Computed values

| Crystal | Space group | Case | Method | Result | measured |
|---|---|---|---|---|---|
| scandium aluminate (ScAlO3) | P6_3/mmc | - | r2SCAN meta-GGA | rigidity modulus 112 GPa; modulus of elasticity 285 GPa | ScAlO3 (perovskite, Pnma): shear modulus = 140 GPa (isotropic aggregate value) |
| RuSbAs | P2_1/c | (100) facet | RPBE | H adsorption energy (RPBE) -0.12 eV | - |
| LiSc2PSe2 | P-3m1 | - | r2SCAN+rVV10 | rigidity modulus 43 GPa; modulus of elasticity 106 GPa | - |
| Hf5Tl2Te2 | I4/mmm | - | r2SCAN+rVV10 | calculated bandgap energy 0.00 eV | - |
| RuIr3 | P63/mmc | - | r2SCAN meta-GGA | rigidity modulus 155 GPa; modulus of elasticity 409 GPa | - |
| Li4C3 | C2/m | - | r2SCAN+rVV10 | magnetic moment 0.00 Bohr magnetons per atom | - |
| Zr5As3O | P6_3/mcm | - | DFT (PBEsol) | magnetic moment 0.00 Bohr magnetons per atom | - |
| Sm3Y2Pt2Pb | P-42m | - | r2SCAN meta-GGA | density ρ 9.43 g cm⁻³; E_hull (compound itself excluded from the hull) 14 meV/atom; density of states at the Fermi level 0.91 per eV per atom | - |
| Ti2Nb3S2 | I4/mmm | - | r2SCAN meta-GGA | density ρ 6.03 g cm⁻³; E_hull (compound itself excluded from the hull) 66 meV/atom; crystal binding energy relative to isolated atoms 5.82 eV per atom; density of states at the Fermi level 0.62 per eV per atom | - |
| Co4GeB | Pnma | single copper impurity atom | r2SCAN meta-GGA | solution energy of Cu 0.28 eV; E_sol(Cu) at the solubility limit 0.28 eV; ΔV_rel(Cu) 0.9 Å³; excess of the dissolution enthalpy at saturation over its element-referenced value 0.00 eV | - |
| Al3SiCN3 | Cmc2_1 | - | r2SCAN meta-GGA | magnetic moment 0.00 Bohr magnetons per atom | - |
| Ag2CdGeTeSe3 | Cm | - | HSE06 hybrid DFT | calculated smallest direct gap 0.70 eV | - |